Simulation summary

formula	case	theory	remark	result
unsupported (011) nanosheet comprising 4 cationic layers of orthorhombic Pca21-Hf<sub>0.5</sub>Zr<sub>0.5</sub>O<sub>2</sub>	polar axis c, Hf and Zr in alternate planes, bare	r2SCAN+rVV10	not checked against measurements; it may have no barrier to the lower form; only metastable	mean bond length in cation layer 1 (counted from the polarization's positive face) 2.042 Å; mean bond length in cation layer 2 (counted from the polarization's positive face) 2.116 Å; mean bond length in cation layer 3 (counted from the polarization's positive face) 2.121 Å; mean bond length in cation layer 4 (counted from the polarization's positive face) 2.084 Å
wz-AlN:Zn,Zr with 25% Zn and 25% Zr as percentages of all cation sites	stress-free, one quasi-random Al24Zn12Zr12N48 cell	r2SCAN+rVV10	-	mean Born effective charge of N (perpendicular to c) -2.81 e; mean Born effective charge of N (along c) -3.01 e